Calculated properties

rev-vdW-DF2 with spin-orbit coupling run on bilayer of GaSe-type GaInS2 (S-Ga-In-S from the bottom) on HfSe2 in AbC AccA stacking, stacking listed bottom to top, anions in uppercase, layers strained to a common in-plane lattice constant (remark: not checked against measurements) finished: Γ-point valence band edge referenced to the upper vacuum level = -5.808 eV, proportion of the valence-band-edge state localised in layer 1 from the bottom = 100 %, proportion of the valence-band-edge state localised in layer 2 from the bottom = 0.00 %, conduction band minimum at M relative to the top vacuum level = -5.509 eV, CBM weight on layer 1 from the bottom = 99 %, CBM weight on layer 2 from the bottom = 1 %
LAK on r2SCAN geometries run on a-GaZnO (Ga:Zn = 2:1), Zn atom (bonded to 4 O; 2.46 Å from the defect) at an O vacancy holding two H (charge +2; as one H on metal and a hydroxyl; the missing O was bonded to 2 Ga and 2 Zn; nearest metals Ga at 1.7 Å, Ga at 2.3 Å, Zn at 2.4 Å, Zn at 2.5 Å and Ga at 3.5 Å) (remark: such values missed their lab check; a learned potential made the glass) finished: C_Q (e²qQ/h) of ⁶⁷Zn = 48.7 MHz